Relaxed structures from a DFT study of these cases:
- an O vacancy with added F near the interface of Al2O3 on As-terminated GaAs(001)
- an O vacancy near the interface of Al2O3 on As-terminated GaAs(001)

They can include metastable forms and reference structures, such as a clean host or a free molecule. Learned potentials proposed many of the starting structures, and made any amorphous part.

A periodic cell (Al56As56FGa48H4O78, net moment 1 μB), relaxed in r2SCAN:
243
Lattice="11.3358 0 0 0 11.3358 0 -0.0883 -0.3394 31.3893" pbc="T T T"
As 10.057 3.932 0.219
As 3.577 3.555 0.282
As 1.151 6.574 0.308
As 0.838 0.396 0.381
H 0.038 5.408 0.404
As 7.486 7.314 0.352
As 10.284 10.016 0.56
As 4.81 10.143 0.751
As 6.513 0.576 0.932
Ga 8.482 5.388 1.57
Ga 11.247 2.471 1.741
Ga 2.688 5.291 1.735
Ga 5.316 2.675 1.75
Ga 0.013 8.068 1.837
Ga 5.855 8.188 1.915
Ga 2.721 11.024 1.903
Ga 8.535 10.925 2.083
As 7.026 3.95 3.03
As 4.211 6.752 3.09
As 1.336 3.868 3.229
As 9.832 6.72 3.201
As 4.096 1.169 3.304
As 9.887 1.16 3.306
As 1.415 9.491 3.271
As 7.115 9.546 3.479
Ga 5.63 5.347 4.531
Ga 8.394 2.587 4.615
Ga 11.258 5.303 4.616
Ga 2.723 2.55 4.74
Ga 2.847 8.091 4.652
Ga -0.012 10.985 4.652
Ga 5.587 11.054 4.688
Ga 8.524 8.082 4.774
As 4.229 3.966 6.034
As 1.384 6.7 6.031
As 1.357 1.066 6.101
As 7.036 1.132 6.05
As 9.837 3.934 6.061
As 7.014 6.694 6.073
As 4.2 9.578 6.058
As 9.927 9.579 6.086
Ga 5.622 2.542 7.468
Ga 11.258 2.492 7.479
Ga 2.804 5.337 7.487
Ga 8.442 5.322 7.509
Ga 0.008 8.146 7.469
Ga 5.63 8.172 7.471
Ga 2.794 10.99 7.504
Ga 8.47 11.016 7.46
As 4.228 1.101 8.869
As 9.867 1.081 8.901
As 1.371 3.903 8.871
As 7.035 3.913 8.91
As 4.212 6.772 8.89
As 9.89 6.757 8.864
As 1.39 9.556 8.897
As 7.057 9.591 8.868
Ga 2.803 2.501 10.3
Ga 8.454 2.5 10.325
Ga 11.289 5.329 10.287
Ga 5.641 5.368 10.304
Ga 2.805 8.169 10.336
Ga 8.48 8.169 10.291
Ga 5.661 11.036 10.292
Ga 11.291 10.965 10.296
As 1.389 1.045 11.667
As 7.08 1.077 11.749
As 4.227 3.956 11.688
As 9.838 3.963 11.707
As 1.38 6.718 11.71
As 7.08 6.758 11.722
As 4.238 9.625 11.686
As 9.866 9.569 11.726
Ga 11.254 2.464 12.999
Ga 5.685 2.585 13.095
Ga 11.262 8.1 13.11
Ga 5.685 8.24 13.078
Ga 2.834 11.023 13.138
Ga 2.808 5.329 13.154
Ga 8.446 5.353 13.236
Ga 8.491 10.987 13.209
As 1.37 3.782 14.406
As 1.387 9.507 14.448
As 9.957 1.102 14.515
As 4.261 1.207 14.467
As 4.293 6.831 14.485
As 7.041 9.556 14.611
As 7.035 3.911 14.661
As 9.906 6.748 14.653
Ga 5.676 -0.17 15.892
Ga 11.239 5.05 15.87
Ga 2.842 8.2 15.915
Ga 0.116 10.991 15.888
Ga 8.54 2.448 16.048
Ga 2.801 2.514 15.974
Ga 5.495 5.333 16.013
Ga 8.543 8.236 16.128
As 1.92 6.087 16.981
As 3.723 10.224 17.14
As 9.573 10.179 17.12
As 1.861 0.631 17.374
As 10.161 3.584 17.443
As 3.701 4.364 17.416
As 7.05 1.067 17.517
As 7.066 6.684 17.483
H 5.954 2.158 17.67
H 1.422 6.324 18.389
Al 8.742 5.202 18.539
Al 10.085 9.899 19.389
Al 4.3 10.284 19.489
O 9.779 6.144 19.595
Al 6.459 7.397 19.721
O 10.969 8.378 19.875
O 5.124 8.748 19.992
O 5.361 0.316 20.087
O 8.277 4.323 20.084
O 8.463 10.199 20.098
O 2.774 2 20.245
O 2.294 7.513 20.181
O 2.632 10.339 20.158
Al 7.311 0.167 20.32
Al 1.519 0.596 20.403
O 5.535 3.278 20.448
Al 1.251 9.097 20.355
O 0.119 10.683 20.388
O 0.425 4.642 20.537
O 5.189 6.272 20.455
O 8.288 1.641 20.58
Al 4.492 1.822 20.579
O 0.293 1.989 20.602
Al 1.611 5.927 20.747
Al 3.994 7.566 20.674
O 7.839 7.79 20.722
O 2.908 4.697 20.776
Al 9.698 7.458 20.836
Al 7.312 3.135 20.864
Al 1.586 3.288 20.906
Al 9.958 4.817 20.872
Al 4.646 4.722 21.161
Al 10.015 1.719 21.298
Al 7.938 9.247 21.828
O 9.7 3.33 22.086
O 10.087 6.173 22.054
O 9.673 8.943 22.099
O 1.12 9.073 22.133
O 7.235 10.916 22.112
O 1.807 0.619 22.268
O 4.418 1.698 22.347
O 3.818 7.745 22.406
Al 10.996 10.154 22.352
O 10.201 0.434 22.479
O 1.451 6.384 22.462
O 7.022 2.869 22.625
F 7.809 5.515 22.669
O 1.508 3.447 22.839
O 4.838 4.509 22.882
Al 3.429 0.387 23.023
Al 2.127 7.94 22.991
O 4.189 10.247 22.99
O 6.74 8.515 23.121
Al 5.011 8.809 23.226
Al 5.455 2.615 23.45
Al 1.362 1.812 23.538
Al 8.571 3.067 23.46
Al 1.283 5.075 23.632
Al 9.275 5.869 23.599
Al 7.515 0.2 23.757
O 8.649 1.509 24.207
O 11.252 10.353 24.159
O 6.004 0.893 24.378
O 8.739 7.341 24.429
Al 10.067 0.403 24.487
O 2.743 1.128 24.496
O 11.044 5.34 24.485
O 8.687 10.383 24.543
O -0.021 1.822 24.583
O 8.64 4.337 24.628
Al 4.602 5.034 24.613
O 2.731 5.579 24.59
O 2.118 8.534 24.656
Al 6.818 7.581 24.75
O 4.996 8.183 24.887
O 4.96 3.293 24.972
O 6.304 5.878 25.085
Al 9.131 8.839 25.301
Al 0.806 9.546 25.386
Al 3.584 8.892 25.746
Al 7.534 4.861 25.907
Al 5.571 0.307 25.989
O 4.192 10.534 25.971
Al 2.808 0.532 26.183
Al 10.732 5.097 26.228
O 7.593 8.472 26.245
Al -0.026 2.015 26.346
O 10.742 8.748 26.251
Al 2.66 5.979 26.361
O 10.289 0.559 26.496
O 4.089 4.992 26.508
O 1.779 10.443 26.465
Al 4.721 3.353 26.733
O 9.011 5.659 26.711
O 4.436 1.471 26.846
O 1.688 1.905 26.819
O 6.944 0.002 26.932
O 1.005 5.635 26.905
O 3.155 7.638 26.938
O 10.617 3.504 26.963
O 6.54 3.813 27.012
Al 7.717 8.36 27.968
Al 11.109 8.691 28.055
Al 10.309 0.342 28.253
O 3.756 3.117 28.442
Al 8.852 5.641 28.474
Al 6.921 0.089 28.642
Al 1.721 2.357 28.558
O 7.421 6.715 28.553
O 9.412 8.582 28.599
Al 4.431 1.362 28.741
O 1.016 7.615 28.653
Al 2.926 7.689 28.732
O 0.138 10.343 28.685
O 11.162 1.796 28.766
Al 6.804 3.542 28.759
Al 0.99 5.734 28.823
O 8.493 3.966 28.938
O 10.521 5.492 28.917
O 5.12 -0.274 29.017
O 6.227 1.894 29.018
Al 10.557 3.57 28.954
O 2.86 5.879 29.03
O 8.788 0.026 29.113
O 2.636 0.878 29.076
O 1.075 3.9 29.105
O 7.125 9.509 29.21
O 4.808 7.768 29.306
O 5.642 4.838 29.429
O 2.901 9.409 29.37
Al 1.715 10.735 29.52
Al 3.869 4.484 29.612
Al 4.701 9.522 29.747
Al 6.08 6.552 29.758
Al 8.819 9.724 29.911
H 6.809 0.378 30.865

A periodic cell (Al56As56FGa48H4O78, charge -1), relaxed in r2SCAN:
243
Lattice="11.3358 0 0 0 11.3358 0 -0.0883 -0.3394 31.3893" pbc="T T T"
As 9.635 3.483 0.04
As 3.654 3.558 0.254
As 1.137 6.55 0.275
As 7.533 7.314 0.308
As 0.882 0.41 0.387
H 0.069 5.494 0.512
As 10.343 10.025 0.58
As 4.86 10.156 0.727
As 6.567 0.593 0.935
Ga 8.583 5.293 1.392
Ga 11.167 2.532 1.62
Ga 5.383 2.695 1.748
Ga 2.712 5.284 1.691
Ga 0.054 8.071 1.829
Ga 5.898 8.187 1.875
Ga 2.768 11.025 1.886
Ga 8.584 10.947 2.093
As 7.08 3.984 3.002
As 4.241 6.75 3.053
As 9.843 6.687 3.124
As 1.324 3.86 3.152
As 4.13 1.179 3.281
As 9.944 1.177 3.297
As 1.453 9.496 3.259
As 7.145 9.543 3.454
Ga 5.655 5.337 4.497
Ga 8.415 2.585 4.578
Ga 11.275 5.302 4.559
Ga 2.876 8.081 4.624
Ga 0.008 10.983 4.636
Ga 2.714 2.552 4.683
Ga 8.55 8.05 4.721
Ga 5.608 11.049 4.663
As 7.054 1.13 6.024
As 9.857 3.936 6.031
As 4.228 3.96 5.995
As 1.397 6.691 5.999
As 7.029 6.69 6.048
As 4.219 9.572 6.039
As 1.376 1.065 6.082
As 9.94 9.557 6.053
Ga 5.622 2.533 7.431
Ga 0.018 8.132 7.441
Ga 5.645 8.163 7.449
Ga 8.479 11.001 7.425
Ga 11.266 2.489 7.451
Ga 2.81 5.327 7.456
Ga 8.454 5.312 7.481
Ga 2.808 10.983 7.482
As 9.898 6.747 8.847
As 7.066 9.585 8.849
As 4.237 1.095 8.853
As 9.871 1.07 8.873
As 1.376 3.897 8.853
As 7.035 3.903 8.883
As 4.216 6.762 8.867
As 1.394 9.546 8.874
Ga 2.803 2.491 10.281
Ga 8.45 2.484 10.299
Ga 11.289 5.314 10.273
Ga 5.638 5.353 10.283
Ga 2.804 8.156 10.315
Ga 8.482 8.159 10.271
Ga 5.663 11.025 10.276
Ga 11.289 10.953 10.272
As 1.383 1.034 11.646
As 7.078 1.066 11.739
As 4.22 3.945 11.678
As 9.831 3.945 11.692
As 1.375 6.708 11.699
As 7.075 6.748 11.7
As 4.234 9.612 11.671
As 9.861 9.56 11.713
Ga 11.244 2.442 12.988
Ga 5.674 2.569 13.087
Ga 2.795 5.314 13.15
Ga 11.251 8.088 13.101
Ga 5.677 8.22 13.065
Ga 2.82 11.008 13.119
Ga 8.433 5.338 13.215
Ga 8.484 10.971 13.205
As 1.346 3.765 14.403
As 1.371 9.498 14.438
As 9.951 1.084 14.516
As 4.242 1.188 14.453
As 4.284 6.816 14.481
As 7.024 3.904 14.646
As 9.884 6.734 14.643
As 7.023 9.538 14.605
Ga 11.211 5.037 15.87
Ga 2.828 8.193 15.904
Ga 0.111 10.978 15.9
Ga 5.653 11.152 15.886
Ga 8.516 2.43 16.034
Ga 2.784 2.494 15.967
Ga 5.477 5.309 16.015
Ga 8.517 8.218 16.129
As 1.901 6.073 16.957
As 9.578 10.134 17.139
As 3.694 10.206 17.148
As 1.849 0.619 17.382
As 3.673 4.346 17.412
As 7.027 1.064 17.481
As 10.118 3.583 17.454
As 7.037 6.667 17.505
H 5.942 2.154 17.609
H 1.408 6.31 18.368
Al 8.687 5.175 18.583
Al 9.994 9.838 19.422
Al 4.255 10.275 19.506
O 9.705 6.097 19.689
Al 6.339 7.324 19.74
O 5.359 0.265 20.037
O 10.849 8.325 19.97
O 5.016 8.675 19.989
O 8.198 4.282 20.134
O 8.35 10.102 20.117
O 5.537 3.186 20.234
O 2.165 7.486 20.18
O 2.589 10.303 20.238
Al 7.209 0.102 20.328
O 2.708 1.929 20.377
O 5.074 6.167 20.423
Al 1.16 9.066 20.387
O 0.047 10.642 20.401
Al 1.475 0.553 20.494
O 8.247 1.551 20.565
O 0.302 4.595 20.614
Al 3.884 7.469 20.642
O 0.247 1.937 20.667
O 2.78 4.73 20.746
Al 1.468 5.907 20.737
Al 7.21 3.015 20.766
O 7.685 7.704 20.815
Al 4.421 1.84 20.881
Al 9.848 4.727 20.93
Al 9.545 7.4 20.913
Al 1.536 3.265 20.962
Al 4.53 4.553 21.177
Al 9.958 1.64 21.315
Al 7.817 9.208 21.864
O 9.629 3.246 22.082
O 4.224 3.178 22.248
O 9.696 6.039 22.168
O 9.55 8.875 22.151
O 1.02 9.046 22.166
O 7.19 10.889 22.154
O 1.709 0.514 22.38
O 4.614 0.854 22.382
O 3.684 7.784 22.353
Al 10.882 10.085 22.396
O 10.111 0.366 22.517
O 1.284 6.352 22.467
O 6.892 2.838 22.575
O 1.413 3.438 22.892
F 4.945 5.473 22.904
Al 2.006 7.892 23.017
Al 3.273 0.096 23.14
O 6.601 8.54 23.198
Al 5.271 2.29 23.416
Al 8.452 3.039 23.392
Al 4.846 8.676 23.351
Al 1.397 1.808 23.594
Al 1.3 5.057 23.672
Al 7.5 0.203 23.779
O 3.666 9.891 23.756
Al 9.514 5.922 23.89
O 8.622 1.542 24.23
O 11.112 10.233 24.207
O 8.481 4.487 24.356
Al 10.037 0.395 24.528
O 6.025 0.868 24.491
O 2.826 1.17 24.509
O 8.735 7.391 24.463
O 0.005 1.732 24.623
Al 4.651 5.185 24.647
O 11.09 5.365 24.627
O 2.763 5.571 24.55
O 8.623 10.414 24.601
O 1.86 8.212 24.726
O 4.984 3.417 24.796
Al 6.75 7.648 24.859
O 4.909 8.053 24.992
O 6.353 5.924 25.105
Al 9.115 8.892 25.347
Al 0.725 9.406 25.377
Al 3.449 9.072 25.674
Al 7.542 4.852 25.846
Al 5.664 0.322 26.127
Al 2.897 0.53 26.193
O 1.934 10.325 26.19
O 4.305 10.562 26.225
Al 2.709 6.105 26.306
O 7.574 8.532 26.287
O 10.687 8.729 26.341
Al 0.001 1.958 26.394
Al 10.846 5.109 26.438
O 10.292 0.517 26.534
O 4.138 5.072 26.471
Al 4.749 3.405 26.616
O 9.028 5.601 26.608
O 4.511 1.568 26.824
O 1.73 1.834 26.826
O 6.554 3.803 26.938
O 1.138 5.637 26.948
O 3.142 7.74 26.927
O 7.068 0.076 27.032
O 10.665 3.464 26.957
Al 7.718 8.435 28.013
Al 11.112 8.697 28.134
Al 10.34 0.332 28.303
O 3.732 3.17 28.407
Al 8.86 5.665 28.387
O 7.454 6.755 28.496
Al 1.778 2.389 28.553
O 0.231 10.359 28.649
Al 6.973 0.176 28.739
Al 4.465 1.439 28.75
O 11.23 1.786 28.744
Al 6.808 3.595 28.718
O 10.566 5.511 28.711
O 1.044 7.638 28.689
Al 2.977 7.742 28.709
O 9.41 8.627 28.665
O 8.477 4.037 28.866
Al 1.064 5.762 28.876
O 5.167 -0.19 29.044
O 6.245 1.969 29.036
O 2.687 0.902 29.071
Al 10.587 3.551 29.069
O 1.1 3.917 29.139
O 2.921 5.937 29.068
O 8.836 0.029 29.195
O 4.867 7.815 29.257
O 7.113 9.549 29.274
O 5.66 4.887 29.362
O 2.962 9.451 29.366
Al 3.902 4.519 29.595
Al 1.773 10.765 29.562
Al 6.115 6.588 29.718
Al 4.78 9.567 29.714
Al 8.805 9.731 30.006
H 6.879 0.434 30.874

A periodic cell (Al56As56FGa48H4O78, charge -1), relaxed in r2SCAN:
243
Lattice="11.3358 0 0 0 11.3358 0 -0.0883 -0.3394 31.3893" pbc="T T T"
As 9.63 3.477 0.078
As 1.116 6.558 0.326
As 7.519 7.295 0.325
As 0.874 0.407 0.374
As 3.668 3.632 0.363
H 0.053 5.504 0.587
As 10.316 10.038 0.577
As 4.858 10.169 0.733
As 6.555 0.618 0.935
Ga 8.576 5.29 1.42
Ga 11.171 2.541 1.648
Ga 5.372 2.715 1.799
Ga 2.707 5.329 1.762
Ga 0.029 8.089 1.85
Ga 5.892 8.199 1.885
Ga 2.755 11.035 1.886
Ga 8.568 10.972 2.09
As 7.08 3.991 3.044
As 4.239 6.786 3.101
As 1.31 3.879 3.192
As 9.827 6.7 3.152
As 4.12 1.176 3.304
As 9.938 1.181 3.315
As 1.44 9.514 3.275
As 7.141 9.559 3.461
Ga 5.651 5.354 4.521
Ga 8.418 2.594 4.6
Ga 11.258 5.315 4.585
Ga 2.865 8.111 4.65
Ga 2.707 2.559 4.698
Ga 8.537 8.066 4.735
Ga 0 10.995 4.651
Ga 5.601 11.054 4.675
As 7.048 1.138 6.039
As 4.223 3.97 6.012
As 1.39 6.707 6.018
As 1.369 1.077 6.102
As 9.849 3.947 6.061
As 7.023 6.708 6.072
As 4.213 9.591 6.067
As 9.932 9.568 6.07
Ga 5.619 2.546 7.439
Ga 8.475 11.014 7.436
Ga 11.264 2.502 7.466
Ga 2.805 5.34 7.465
Ga 8.446 5.328 7.497
Ga 0.013 8.146 7.452
Ga 5.637 8.178 7.465
Ga 2.802 11.002 7.497
As 4.233 1.112 8.868
As 9.868 1.083 8.888
As 1.374 3.911 8.868
As 7.029 3.916 8.898
As 4.211 6.774 8.882
As 9.894 6.762 8.862
As 1.389 9.561 8.889
As 7.062 9.599 8.865
Ga 2.801 2.507 10.29
Ga 8.449 2.5 10.304
Ga 11.287 5.33 10.277
Ga 5.635 5.367 10.29
Ga 2.8 8.17 10.319
Ga 8.479 8.173 10.278
Ga 5.661 11.041 10.281
Ga 11.285 10.967 10.28
As 1.38 1.048 11.657
As 7.077 1.083 11.745
As 4.219 3.96 11.689
As 9.831 3.962 11.699
As 1.373 6.721 11.706
As 7.076 6.758 11.711
As 4.232 9.627 11.676
As 9.857 9.575 11.723
Ga 11.242 2.46 12.99
Ga 5.679 2.587 13.088
Ga 2.793 5.327 13.149
Ga 11.246 8.098 13.098
Ga 5.677 8.236 13.059
Ga 2.821 11.021 13.119
Ga 8.438 5.351 13.222
Ga 8.481 10.992 13.204
As 1.346 3.779 14.409
As 1.366 9.509 14.433
As 9.943 1.109 14.521
As 4.248 1.204 14.453
As 4.286 6.831 14.475
As 7.025 9.553 14.601
As 7.028 3.915 14.659
As 9.891 6.746 14.652
Ga 11.215 5.047 15.878
Ga 2.819 8.194 15.886
Ga 0.104 10.994 15.881
Ga 5.654 11.158 15.876
Ga 2.785 2.502 15.958
Ga 5.488 5.337 16.005
Ga 8.52 2.45 16.056
Ga 8.527 8.243 16.118
As 1.91 6.08 16.96
As 3.685 10.218 17.111
As 9.568 10.171 17.122
As 1.846 0.629 17.363
As 3.692 4.36 17.399
As 7.016 1.062 17.502
As 10.117 3.606 17.478
As 7.042 6.703 17.498
H 5.916 2.149 17.631
H 1.426 6.322 18.366
Al 8.682 5.213 18.576
Al 9.992 9.86 19.4
Al 4.208 10.233 19.456
O 9.687 6.126 19.695
Al 6.344 7.389 19.72
O 10.821 8.343 19.939
O 5.012 8.699 19.94
O 5.308 0.224 20.05
O 8.16 4.33 20.124
O 8.36 10.112 20.087
O 2.129 7.466 20.159
O 2.549 10.283 20.168
Al 7.255 0.11 20.305
O 2.719 1.953 20.273
O 5.476 3.151 20.284
O 5.033 6.235 20.352
Al 1.122 9.063 20.368
O 0.038 10.662 20.378
Al 1.473 0.544 20.464
O 8.264 1.585 20.518
Al 4.437 1.715 20.555
O 0.262 1.946 20.63
O 0.306 4.618 20.632
Al 3.848 7.546 20.621
O 2.774 4.662 20.687
Al 7.233 3.037 20.762
Al 1.492 5.898 20.785
O 7.659 7.747 20.839
Al 1.515 3.258 20.93
Al 4.537 4.615 20.903
Al 9.85 4.767 20.928
Al 9.528 7.439 20.921
Al 9.974 1.66 21.286
Al 7.814 9.241 21.929
O 9.676 3.271 22.052
O 9.551 8.914 22.143
O 0.962 9.037 22.143
O 7.209 10.962 22.117
O 9.734 6.074 22.167
O 1.797 0.571 22.32
O 4.444 1.566 22.311
O 3.596 7.923 22.287
Al 10.872 10.115 22.406
O 10.137 0.408 22.497
O 7.013 2.903 22.538
O 1.383 6.337 22.526
O 4.745 4.264 22.595
O 1.529 3.428 22.883
Al 2 7.953 23.006
Al 3.438 0.32 23.071
F 5.323 6.603 23.155
O 4.191 10.188 23.186
Al 4.919 8.651 23.295
O 6.722 8.665 23.297
Al 5.421 2.619 23.354
Al 8.55 3.075 23.404
Al 1.385 1.786 23.587
Al 1.433 5.038 23.731
Al 7.489 0.234 23.776
Al 9.598 5.947 23.901
Al 4.804 5.228 24.14
O 8.635 1.565 24.228
O 11.177 10.312 24.2
O 6.002 0.994 24.388
O 8.528 4.528 24.357
O 2.791 1.15 24.52
O 8.844 7.403 24.471
Al 10.042 0.423 24.558
O -0.002 1.782 24.624
O 11.179 5.35 24.629
O 2.948 5.544 24.6
O 8.656 10.442 24.582
O 2.028 8.451 24.678
O 5.125 3.552 24.816
Al 6.699 7.69 24.895
O 4.918 8.269 25.031
O 6.353 5.961 25.217
Al 9.123 8.901 25.346
Al 0.762 9.495 25.404
Al 3.477 9.028 25.843
Al 7.589 4.899 25.865
Al 5.613 0.403 26.019
O 4.242 10.645 26.097
Al 2.844 0.558 26.225
O 7.6 8.525 26.293
O 10.722 8.752 26.317
Al 0.006 1.983 26.419
Al 2.839 5.949 26.403
O 1.908 10.334 26.37
O 10.311 0.518 26.514
Al 4.906 3.439 26.545
Al 10.89 5.11 26.455
O 9.079 5.627 26.623
O 4.523 1.651 26.823
O 1.723 1.877 26.842
O 7.004 0.078 26.928
O 6.667 3.786 26.948
O 4.041 4.855 26.907
O 10.641 3.473 26.958
O 1.184 5.61 26.957
O 3.183 7.647 26.976
Al 7.723 8.37 28.015
Al 11.112 8.656 28.12
Al 10.34 0.31 28.285
Al 8.883 5.64 28.401
O 7.451 6.698 28.505
Al 6.954 0.135 28.644
Al 1.814 2.361 28.612
O 11.202 1.767 28.737
O 3.598 2.983 28.723
Al 6.851 3.542 28.735
O 10.579 5.507 28.734
O 1.043 7.606 28.691
O 9.411 8.573 28.655
O 0.186 10.313 28.672
Al 4.445 1.381 28.752
Al 2.973 7.676 28.768
O 8.521 4.003 28.887
Al 1.063 5.722 28.906
O 5.159 -0.251 28.994
O 2.651 0.759 28.989
O 6.257 1.914 29.006
O 8.809 -0.001 29.12
Al 10.571 3.527 29.083
O 1.061 3.885 29.168
O 2.894 5.911 29.194
O 7.113 9.517 29.238
O 4.88 7.765 29.281
O 5.682 4.808 29.389
O 2.963 9.378 29.398
Al 1.751 10.68 29.545
Al 3.907 4.476 29.611
Al 6.116 6.522 29.733
Al 4.787 9.522 29.724
Al 8.805 9.718 29.969
H 6.854 0.44 30.871

A periodic cell (Al56As56FGa48H4O78, charge -1), relaxed in r2SCAN:
243
Lattice="11.3358 0 0 0 11.3358 0 -0.0883 -0.3394 31.3893" pbc="T T T"
As 9.634 3.457 0.084
As 3.618 3.549 0.293
As 1.157 6.574 0.29
As 0.879 0.399 0.389
As 7.502 7.268 0.371
H 0.086 5.511 0.488
As 10.323 10.044 0.605
As 4.845 10.144 0.764
As 6.551 0.589 0.939
Ga 8.562 5.263 1.424
Ga 11.172 2.514 1.649
Ga 2.702 5.289 1.721
Ga 5.365 2.68 1.763
Ga 0.032 8.078 1.834
Ga 5.883 8.171 1.916
Ga 2.749 11.02 1.904
Ga 8.566 10.958 2.109
As 7.062 3.965 3.032
As 4.224 6.747 3.093
As 9.834 6.681 3.139
As 1.314 3.861 3.179
As 4.115 1.172 3.302
As 9.934 1.172 3.326
As 1.435 9.492 3.28
As 7.136 9.547 3.476
Ga 5.647 5.333 4.519
Ga 8.406 2.581 4.602
Ga 11.266 5.305 4.578
Ga 2.859 8.083 4.648
Ga 2.708 2.554 4.7
Ga 8.547 8.052 4.73
Ga -0.002 10.98 4.655
Ga 5.599 11.05 4.68
As 7.046 1.128 6.049
As 4.222 3.96 6.018
As 1.386 6.692 6.025
As 1.369 1.068 6.098
As 9.849 3.939 6.051
As 7.025 6.693 6.062
As 4.209 9.575 6.059
As 9.932 9.556 6.074
Ga 5.619 2.537 7.448
Ga 8.475 11.002 7.441
Ga 11.262 2.494 7.463
Ga 2.807 5.33 7.472
Ga 8.449 5.32 7.494
Ga 0.012 8.137 7.458
Ga 5.641 8.168 7.458
Ga 2.802 10.991 7.494
As 4.231 1.101 8.87
As 9.87 1.075 8.888
As 1.373 3.901 8.869
As 7.032 3.911 8.899
As 4.215 6.768 8.881
As 9.892 6.755 8.865
As 1.39 9.555 8.89
As 7.062 9.587 8.866
Ga 2.802 2.5 10.293
Ga 8.451 2.495 10.305
Ga 11.288 5.325 10.279
Ga 5.638 5.364 10.294
Ga 2.805 8.166 10.321
Ga 8.481 8.166 10.285
Ga 5.663 11.033 10.282
Ga 11.289 10.963 10.285
As 1.384 1.045 11.665
As 7.079 1.077 11.743
As 4.221 3.956 11.69
As 9.831 3.958 11.699
As 1.376 6.718 11.705
As 7.077 6.754 11.719
As 4.234 9.623 11.679
As 9.861 9.572 11.727
Ga 11.245 2.463 12.993
Ga 5.683 2.582 13.088
Ga 11.255 8.097 13.103
Ga 5.678 8.235 13.068
Ga 2.829 11.021 13.127
Ga 2.796 5.328 13.152
Ga 8.441 5.346 13.227
Ga 8.484 10.991 13.206
As 1.348 3.785 14.411
As 1.378 9.507 14.44
As 9.947 1.11 14.52
As 4.254 1.208 14.461
As 4.287 6.829 14.483
As 7.028 9.556 14.605
As 7.028 3.907 14.661
As 9.897 6.743 14.651
Ga 11.221 5.051 15.886
Ga 2.83 8.199 15.903
Ga 0.108 10.993 15.878
Ga 5.653 11.156 15.888
Ga 2.79 2.515 15.963
Ga 5.487 5.328 16.011
Ga 8.534 2.456 16.058
Ga 8.526 8.233 16.115
As 1.911 6.087 16.977
As 3.697 10.226 17.134
As 9.567 10.168 17.105
As 1.847 0.639 17.363
As 3.689 4.362 17.412
As 7.034 1.063 17.512
As 10.123 3.607 17.482
As 7.043 6.694 17.482
H 5.942 2.155 17.676
H 1.426 6.327 18.386
Al 8.711 5.24 18.579
Al 10.06 9.907 19.377
Al 4.253 10.307 19.484
O 9.777 6.143 19.649
Al 6.406 7.412 19.709
O 10.911 8.386 19.898
O 5.313 0.348 20.049
O 5.068 8.759 19.957
O 8.194 4.407 20.148
O 8.44 10.258 20.064
O 2.586 10.355 20.15
Al 7.283 0.237 20.242
O 2.729 2.033 20.245
O 2.213 7.52 20.172
Al 1.478 0.619 20.4
O 5.485 3.303 20.439
O 5.126 6.282 20.422
Al 1.194 9.121 20.36
O 0.085 10.706 20.356
O 8.268 1.706 20.522
Al 4.447 1.845 20.566
O 0.257 2.017 20.59
O 0.37 4.672 20.619
Al 3.927 7.576 20.621
O 7.814 7.857 20.64
Al 7.253 3.155 20.849
O 2.855 4.729 20.808
Al 1.557 5.953 20.796
Al 1.543 3.308 20.941
Al 9.901 4.81 20.913
Al 9.618 7.472 20.863
Al 4.602 4.745 21.183
Al 9.983 1.721 21.279
Al 7.911 9.355 21.728
O 7.24 11.039 22.049
O 9.679 3.326 22.079
O 9.812 6.126 22.133
O 9.621 8.964 22.086
O 1.066 9.096 22.137
O 1.763 0.663 22.262
O 4.396 1.709 22.328
O 3.752 7.779 22.34
Al 10.943 10.168 22.392
O 10.16 0.449 22.468
O 1.367 6.419 22.515
O 7.003 2.933 22.615
F 7.032 6.165 22.77
O 1.476 3.469 22.878
O 4.766 4.474 22.898
O 4.113 10.274 22.887
Al 3.387 0.42 23.006
Al 2.097 7.987 23.001
O 6.701 8.683 22.956
Al 4.973 8.869 23.122
Al 5.431 2.609 23.443
Al 8.562 3.075 23.446
Al 1.328 1.821 23.569
Al 7.509 0.214 23.735
Al 1.314 5.091 23.689
Al 9.489 5.935 23.831
Al 6.811 7.233 24.127
O 8.625 1.545 24.228
O 11.247 10.384 24.174
O 5.983 0.869 24.352
O 8.537 4.492 24.444
O 8.682 7.378 24.433
O 2.726 1.134 24.49
O 8.675 10.411 24.523
Al 10.04 0.415 24.552
O -0.049 1.837 24.611
Al 4.588 4.994 24.65
O 11.078 5.39 24.597
O 2.743 5.588 24.627
O 4.996 8.067 24.687
O 2.119 8.565 24.669
O 4.935 3.243 24.975
O 6.233 5.815 25.128
Al 9.015 8.88 25.39
Al 0.796 9.577 25.422
Al 3.69 8.786 25.665
Al 7.504 4.869 25.909
O 4.195 10.461 25.908
Al 5.569 0.256 25.973
Al 2.806 0.533 26.18
O 10.732 8.756 26.275
Al -0.008 2.003 26.392
Al 10.79 5.095 26.392
Al 2.704 5.949 26.42
O 7.685 8.606 26.436
O 10.284 0.55 26.502
O 4.09 4.923 26.528
O 1.715 10.533 26.491
Al 4.731 3.292 26.741
O 9.014 5.614 26.674
O 4.421 1.409 26.838
O 1.723 1.947 26.811
O 6.947 0.062 26.93
O 3.228 7.614 26.921
O 10.615 3.476 26.977
O 6.552 3.763 26.994
O 1.07 5.603 26.962
Al 7.779 8.355 28.086
Al 11.12 8.672 28.085
Al 10.339 0.319 28.26
O 3.778 3.081 28.447
Al 8.86 5.616 28.456
Al 6.948 0.072 28.642
Al 1.746 2.35 28.565
O 7.455 6.691 28.59
O 1.062 7.606 28.643
Al 4.445 1.321 28.745
O 11.219 1.767 28.736
Al 2.971 7.684 28.724
O 9.472 8.543 28.738
O 0.158 10.323 28.708
Al 6.813 3.513 28.758
O 10.546 5.473 28.844
O 8.484 3.968 28.903
Al 1.028 5.724 28.895
O 5.143 -0.308 29.004
O 6.224 1.872 29.02
O 2.905 5.865 29.02
O 8.818 0.015 29.104
O 2.654 0.861 29.078
Al 10.566 3.53 29.103
O 1.097 3.882 29.166
O 4.84 7.75 29.317
O 7.164 9.521 29.306
O 5.66 4.817 29.413
O 2.936 9.394 29.375
Al 1.74 10.715 29.528
Al 3.898 4.458 29.611
Al 6.104 6.524 29.777
Al 4.741 9.502 29.765
Al 8.867 9.751 29.973
H 6.84 0.414 30.877
